Calculated properties

H-covered Si(001)-2×1, strained by −1.5% in its plane, neutral Te atom on Si's site, 2.29 nm² cell by RPBE//r2SCAN+rVV10 (remark: r2SCAN+rVV10 missed its lab check) → E$_{seg}$ (layer 9 → layer 1), with that site's H released as ½ H$_2$(g), negative if favorable -1.63 eV